Calculated properties

| Crystal | Case | Functional | Remark | Ga 2p core-level binding energy shift relative to the Ga average in the defect-free film [eV] |
|---|---|---|---|---|
| amorphous In-Ga-Zn oxide (In:Ga:Zn = 1:3:2) | Ga atom (with a share of the trapped electrons; neighbours O at 1.88, 1.90 and 1.98 Å; nearest metal Ga at 2.57 Å; 1.41 Å from the defect) at an O vacancy (charge 0; the missing O was bonded to 3 Ga; nearest metals Ga at 1.4 Å, Ga at 1.7 Å, Ga at 1.9 Å, Zn at 3.5 Å and Zn at 3.5 Å) | HSE06 ΔSCF on r²SCAN geometries | not checked against measurements; a learned potential made the glass | -0.10 |